First-principles data

Task: estimate the GGA-PBE result for TiTaSi₂ (space group Cmmm).
Answer: formation energy from the elements -0.37 eV/atom